Simulation summary

Crystal  Space group  Case  Functional  Remark  Result
CoCuF6  C2/m  Cd substituting for Cu, 1 in 4  r²SCAN+rVV10  -  total spin moment m$_{s}$ of the cell 23 μB; maximum site-projected spin moment 3.354 μB
La$_{3}$ScO$_{6}$ (lanthanum scandium oxide)  #38  N$_{\mathrm{O}}$ (next to 2 Sc), 1 out of 18  vdW-DF-cx  -  total spin moment m$_{s}$ of the cell 1 μB; maximum site-projected spin moment 0.648 μB
K3HWOS4  Pmn21  iodine incorporated on the sulfur sublattice (I_S) (site 2 of 3), 1 of 16 replaced  GGA-PBEsol  -  total spin moment m$_{s}$ of the cell 1 μB
Ba$_{3}$Er$_{2}$O$_{5}$Cl$_{2}$  #139  Vac$_{\mathrm{O}}$ (q = 0) (6-fold site), supercell size: 24 atoms  GGA-PBEsol  doubtful  total spin moment m$_{s}$ of the cell 11.38 μB; maximum site-projected spin moment 2.785 μB